Calculated properties

amorphous phase of InGaZnO<sub>4</sub> (3 K/ps quench), O atom (bonded to 1 In, 1 Ga and 2 Zn at 1.82 to 2.38 Å), melt-quench model no. 3, without defects by r2SCAN with semicore states (remark: such values missed their lab check; a learned potential made the glass) -> quadrupole coupling C_Q of ¹⁷O -3.45 MHz